First-principles data

gas-phase abstraction Pt(MeCp)(CH3)3 + O → Pt(cyclo[C(CH2)CHCHCHCH])(CH3)3 + OH
functional: PBE0-D3(BJ)//ωB97X-D3(BJ)
remark: the same calculation in ωB97M-V missed its lab check on transition metals' reaction enthalpies
enthalpy of reaction at 298 K: -52.8 kJ mol⁻¹